NH2/NH-terminated β-Si3N4(0001) (6.0 NH2 nm⁻², 6.0 NH nm⁻²), reaction N-SiH2Cl* + H → N-SiH2* + HCl (ligand's removal by a hydrogen atom; following N-H* + SiH2Cl2 → N-SiH2Cl* + HCl; the grafted Si is bonded to one NH of the surface), 1.50 nm² surface cell by ωB97M-V//r²SCAN+rVV10 with a CCSD(T) cluster correction (remark: not checked against measurements) → adsorption energy before reaction (negative if bound) -0.03 eV, reaction energy (from the separated reactants to the separated products) 0.44 eV, reaction energy (from the separated reactants to the adsorbed products, before desorption) 0.31 eV, desorption energy of the gaseous product 0.13 eV
a-SiO2 (4.1 OH/nm²), reaction (O)2SiH(NMe2)* + H2O → (O)2SiH(OH)* + HNMe2 (co-reactant's ligand exchange; following O-H* + SiH(NMe2)3 → O-SiH(NMe2)2* + HNMe2 and then O-H* + O-SiH(NMe2)2* → (O)2SiH(NMe2)* + HNMe2; the grafted Si is bonded to two O of the surface), 1.45 nm² supercell by HSE06-D3(BJ)//r²SCAN+rVV10 with a CCSD(T) cluster correction (remark: not checked against measurements; one patch of a glass that a learned potential made) → adsorption energy before reaction (negative if bound) -0.51 eV, reaction energy (from the separated reactants to the separated products) -0.31 eV, reaction energy (from the separated reactants to the adsorbed products, before desorption) -0.96 eV, desorption energy of the gaseous product 0.65 eV
clean Si(111)-2×2 with adatoms, reaction Si3H8(g) → Si3H7* + H* (dissociative adsorption; Si3H7 goes to the Si rest atom and H to the Si adatom) at an adatom and the nearest rest atom (bare Si and bare Si), 1.54 nm² cell by r²SCAN+rVV10 (remark: not checked against measurements) → adsorption energy before reaction (negative if bound) -0.48 eV, reaction energy (from the separated reactants to the product) -2.23 eV
adsorbate-free InAs(110), reaction N2H4 → NHNH2* + H* (dissociative adsorption), 1.57 nm² surface cell by RPBE//r²SCAN+rVV10 (remark: not checked against measurements) → adsorption energy before reaction (negative if bound) -0.60 eV, reaction energy (from the separated reactants to the product) 1.12 eV, reaction energy (from the separated reactants to the product, at the best site found) 0.44 eV